α-cristobalite SiO2(101) with 4.9 single silanols per nm², band of the O-H stretch of OH bonded to Si (one mode per cell) at the reacting site after the step O-HfCl3* + tBuOH → O-HfCl2(OtBu)* + HCl (earlier: HfCl4 binds at O-H and loses Cl as HCl), 1.6 nm² cell
functional: rev-vdW-DF2
remark: such values missed their lab check in r2SCAN+rVV10; the product may have lower forms
harmonic wavenumber: 3659 cm-1